Calculated properties

When Br at a vacancy trap site in hexagonal Ru [P6_3/mmc, #194] (equilibrated vacancies, P_HBr = P_H2 = 1 bar, provided no compound phase forms) is calculated with r²SCAN+rVV10 on rescaled r²SCAN geometries (remark: not checked against measurements), the log10 of the equilibrium concentration of dissolved Br in atoms per host atom at 100 °C is -64.5, the log10 of the equilibrium concentration of dissolved Br in atoms per host atom at 400 °C is -37.6 and the log10 of the equilibrium concentration of dissolved Br in atoms per host atom at 800 °C is -25.0.
When interstitial Br in TiSi2 [Fddd] (Br takes a site of Si and pushes that atom out, under 1 bar each of HBr and H2, if no compound forms) is calculated with PBEsol on rescaled r²SCAN geometries (remark: not checked against measurements), the log10 of the equilibrium concentration of dissolved Br in atoms per host atom at 100 °C is -65.0, the log10 of the equilibrium concentration of dissolved Br in atoms per host atom at 400 °C is -38.4 and the log10 of the equilibrium concentration of dissolved Br in atoms per host atom at 800 °C is -26.0.
When Br_i in cubic W [Im-3m, #229] (at 1 bar Br2, assuming no compound formation) is calculated with DFT-r2SCAN (remark: not checked against measurements; the small cell strains the interstitial, raising its energy), the log10 of the equilibrium concentration of dissolved Br in atoms per host atom at 100 °C is -159.5, the log10 of the equilibrium concentration of dissolved Br in atoms per host atom at 400 °C is -90.3 and the log10 of the equilibrium concentration of dissolved Br in atoms per host atom at 800 °C is -58.1.
We ran PBEsol on rescaled r²SCAN geometries on Br_i in tetragonal CuAl2 [I4/mcm, #140] (HBr and H2 partial pressures of 1 bar each, compound formation neglected) (remark: not checked against measurements; the small cell strains the interstitial, raising its energy) and found that its log10 of the equilibrium concentration of dissolved Br in atoms per host atom at 100 °C is -44.4, its log10 of the equilibrium concentration of dissolved Br in atoms per host atom at 400 °C is -27.1 and its log10 of the equilibrium concentration of dissolved Br in atoms per host atom at 800 °C is -19.0.
We ran RPBE on rescaled r²SCAN geometries on Br_i in cubic Mo [Im-3m, #229] (HBr and H2 partial pressures of 1 bar each, compound formation neglected) (remark: not checked against measurements; the small cell strains the interstitial, raising its energy) and found that its log10 of the equilibrium concentration of dissolved Br in atoms per host atom at 100 °C is -126.2, its log10 of the equilibrium concentration of dissolved Br in atoms per host atom at 400 °C is -71.9 and its log10 of the equilibrium concentration of dissolved Br in atoms per host atom at 800 °C is -46.7.
When Br at a vacancy trap site in cubic Rh [Fm-3m, #225] (equilibrated vacancies, P_HBr = P_H2 = 1 bar, provided no compound phase forms) is calculated with RPBE on rescaled r²SCAN geometries (remark: not checked against measurements), the log10 of the equilibrium concentration of dissolved Br in atoms per host atom at 100 °C is -52.6, the log10 of the equilibrium concentration of dissolved Br in atoms per host atom at 400 °C is -30.9 and the log10 of the equilibrium concentration of dissolved Br in atoms per host atom at 800 °C is -20.8.